DFT results

* BaCuIn₆ in #123: r2SCAN formation energy -0.32 eV per atom
* Sr2NiIrO6 in C2/m: r²SCAN+U volume 12.2 Å³ per atom
* NaClO2 in C2/c: r2SCAN density 2.55 g/cm³, energy above competing phases 339 meV/atom, cohesive energy 2.74 eV/atom; vs experiment: density 2.5 g/cm³
* LiMgF₃ in #14: PBEsol volume 10.1 Å³ per atom
* TiWC₂ in #194: r2SCAN volume 10.1 Å³ per atom
* KScSe₂ in #166, gap: own, wavelength: 589, thickness: 500: r²SCAN+rVV10 with independent particles and r²SCAN+rVV10's gap electronic permittivity by independent particles 6.40
* HgMnCl₄ in #166: r²SCAN+U+rVV10 density 4.55 g/cm³, energy above competing phases 22 meV/atom
* Ni₂AlGe in #225: r2SCAN density 7.58 g/cm³, energy above competing phases 121 meV/atom, cohesive energy 4.54 eV/atom, states at Fermi level 0.33 per eV per atom
* TlTaBr6 in C2/c: r²SCAN+rVV10 density 5.92 g/cm³, energy above competing phases -24 meV/atom, cohesive energy 3.50 eV/atom
* BaCo6Ni6B6 in R-3m: a learned potential, quasi-harmonic to first order, on a structure that the potential relaxed and DFT didn't mean linear thermal expansion at 300 K by a learned potential 8.6 10⁻⁶/K, mean linear thermal expansion from 300 to 1000 K by a learned potential 9.9 10⁻⁶/K, mean Grüneisen parameter at 300 K by a learned potential 1.44, thermal pressure coefficient at 300 K by a learned potential 4.76 MPa/K, thermal expansion along a at 300 K by a learned potential 9.2 10⁻⁶/K, thermal expansion along b at 300 K by a learned potential 9.2 10⁻⁶/K
* Fe₄ZnB₄ in #115: r2SCAN largest atomic moment 2.21 μB, magnetisation 1.20 T, size of the spin polarisation at Fermi level 20 %, lead of parallel spins over the best other order 6 meV per magnetic atom
* KSnH₃ in #8: r²SCAN+rVV10 magnetic moment 0.00 μB per atom